{"formula": "(021) MgZrZn₃ surface", "sg": "Cmcm", "case": "terminated by Zn (out of ZrZn) over Zr (out of ZrZn) and Zn", "xc": "r²SCAN", "WF [eV]": 4.37}
{"formula": "Sr₃GeO₅", "sg": "P4/ncc", "case": "Li_{Sr}, Wyckoff position 8f (0.06, 0.94, 0.25)", "xc": "r²SCAN with HSE06 band edges", "remark": "further charges may be stable", "zero-phonon transition energy for electron capture by the q = 0 defect [eV]": 3.31, "lattice relaxation energy for electron capture by the 0 charge state [eV]": 1.11, "average phonon energy ⟨ħω⟩ for electron trapping at a defect of charge 0 [meV]": 38, "lower limit of the Huang-Rhys parameter for electron capture at q = 0": 29.0, "classical electron capture barrier ΔE_b (initial charge 0) [eV]": 1.08, "emission maximum assuming radiative electron capture by a center of charge 0 [eV]": 2.19}
{"formula": "zircon (ZrSiO₄)", "case": "Y_{Zr}-V_{O} pair", "xc": "HSE", "remark": "shallow levels aren't counted", "q_max (most positive stable charge) [e]": 1, "most negative thermodynamically stable charge state [e]": -1}
{"formula": "(101̄0) CoNi₇ surface", "sg": "P6̄m2", "case": "terminated by 2 Ni over 2 Ni and CoNi", "xc": "r²SCAN", "WF [eV]": 4.78}
{"formula": "Ga7AlSb8", "sg": "F-43m", "case": "Ga vacancy, site 4a at 0 0 0, in the growth that favours it most", "xc": "r²SCAN+rVV10 with HSE06 band edges", "formation energy with the Fermi level at midgap [eV]": 1.53}
{"formula": "(100) Nb₉VO₂₅ surface", "sg": "I4̄", "case": "terminated by O over Nb (out of NbO), O (out of NbO₂), a half-occupied layer of O, NbO (out of NbO₂), O (out of NbO) and O, from the bulk band edges", "xc": "r²SCAN", "IP [eV]": 6.44}
{"formula": "(110) BaCu₉Ge₄ surface", "sg": "I4/mcm", "case": "terminated by a half-occupied layer of Ba over CuGe", "xc": "r²SCAN", "directionally averaged tensile surface stress [N/m]": 1.0}
{"formula": "Cd₃BeTe₄", "sg": "I4̄2m", "case": "N_{Te}", "xc": "HSE", "remark": "further charges may be stable", "(+/−) thermodynamic transition level above the valence band edge [eV]": 0.20, "(+/−) thermodynamic transition level below the conduction band edge [eV]": 1.87}